According to N12, CaLa2PbO6 (space group R-3) has a formation energy of -2.55 eV per atom.
According to TPSS, trigonal GeC (space group #156) (remark: doubtful: it includes the strain energy of another functional's geometry) has a formation energy of 0.78 eV per atom.
According to DFT-PBEsol, tetragonal Ni5SnP (space group #123) has a formation energy of -0.42 eV per atom.
According to rSCAN, orthorhombic K2PdS2 (space group #71) (remark: doubtful: it includes the strain energy of another functional's geometry) has a formation energy of -1.07 eV per atom.
At the DFT-r2SCAN level, Cs2PdMgBr6 (space group I4/mmm) shows a formation energy of -1.54 eV per atom.
According to DFT-r2SCAN, monoclinic Ag2Sb2MnSe6 (space group #12) has a formation energy of -0.33 eV per atom.
At the OFR2 level, hexagonal CaRh3Ge2 (space group #191) shows a formation energy of -0.70 eV per atom.
According to DFT-HSE06, rhombohedral Al4AsSb3 (space group #160) (remark: doubtful: it includes the strain energy of another functional's geometry) has a formation energy of -0.34 eV per atom.
At the vdW-DF level, orthorhombic Cs2PtTe2 (space group #71) (remark: doubtful: it includes the strain energy of another functional's geometry) shows a formation energy of -0.90 eV per atom.
According to DFT (LDA), BaGe7P12 (space group R-3) (remark: doubtful: it includes the strain energy of another functional's geometry) has a formation energy of -0.17 eV per atom.
According to rev-vdW-DF2, tetragonal Zr4WMn5 (space group #123) (remark: doubtful: it includes the strain energy of another functional's geometry) has a formation energy of -0.08 eV per atom.
According to r²SCAN+rVV10, trigonal Sn4TiSSe9 (space group #156) has a formation energy of -0.62 eV per atom.